DFT results

Compound & System & Theory & Remark & Result \\
\hline
amorphous HfO$_2$ with 6.7×10¹⁴ OH/cm² & tetrakis(dimethylamido)hafnium adsorbed on a full inhibitor layer of octylphosphonic acid (bound by OctPO3H2 + OH* → PC8H17O3* + H* + H2O; 5.0 per nm²), in-plane cell area 1.19 nm² & transition-state theory on optB88-vdW//r2SCAN+rVV10 & not checked against measurements; one patch of a glass that a learned potential made; the reference layer relaxed to a lower form; with estimated vibrations & 150 °C rate constant for desorption as the intact molecule, as log10(k/s⁻¹) 10.5; 250 °C rate constant for desorption as the intact molecule, as log10(k/s⁻¹) 12.2 \\
bare TiN(100) & MoO2Cl2 adsorbed on a full inhibitor layer of p-toluidine (bound by toluidine → C7H8N* + ½ H2; 5.6 per nm²), less one molecule per cell,, 1.78 nm² cell & transition-state theory on r2SCAN+rVV10 & not checked against measurements; it binds more strongly between the inhibitors; with estimated vibrations & 250 °C rate constant for desorption as the intact molecule, as log10(k/s⁻¹) 12.2 \\
W (110), bare & bis(tert-butylimido)bis(dimethylamido)molybdenum adsorbed on a full inhibitor layer of butanethiol (bound by BuSH → C4H9S* + ½ H2; 6.1 per nm²), less one molecule per cell,, in-plane cell area 1.48 nm² & transition-state theory on optB88-vdW//r2SCAN+rVV10 & not checked against measurements; the reference layer relaxed to a lower form; with estimated vibrations & 150 °C rate constant for desorption as the intact molecule, as log10(k/s⁻¹) 8.5; 250 °C rate constant for desorption as the intact molecule, as log10(k/s⁻¹) 10.7; 350 °C rate constant for desorption as the intact molecule, as log10(k/s⁻¹) 12.1 \\
Cu (111), bare & HfCl4 adsorbed on a full inhibitor layer of CF3C2H4SH (bound by CF3C2H4SH → C3H4SF3* + ½ H2; 6.1 per nm²), less one molecule per cell,, in-plane cell area 1.48 nm² & transition-state theory on r2SCAN+rVV10 & not checked against measurements; the reference layer relaxed to a lower form; with estimated vibrations & 150 °C rate constant for desorption as the intact molecule, as log10(k/s⁻¹) 12.5 \\
amorphous SiO2 with 4.1 OH per nm² & tricarbonyl(trimethylenemethane)ruthenium adsorbed on a full inhibitor layer of phenol (bound by phenol + OH* → C6H5O* + H2O; 4.1 per nm²), 1.45 nm² cell & transition-state theory on optB88-vdW//r2SCAN+rVV10 & not checked against measurements; one patch of a glass that a learned potential made; the slab has a lower form; with estimated vibrations & 150 °C rate constant for desorption as the intact molecule, as log10(k/s⁻¹) 10.2; 250 °C rate constant for desorption as the intact molecule, as log10(k/s⁻¹) 11.6; 350 °C rate constant for desorption as the intact molecule, as log10(k/s⁻¹) 12.5 \\
Ru (0001), bare & bis(ethylcyclopentadienyl)ruthenium adsorbed on a full inhibitor layer of 1-octanethiol (bound by OctSH → C8H17S* + ½ H2; 5.7 per nm²), in-plane cell area 1.57 nm² & transition-state theory on optB88-vdW//r2SCAN+rVV10 & not checked against measurements; with estimated vibrations & 150 °C rate constant for desorption as the intact molecule, as log10(k/s⁻¹) 12.3 \\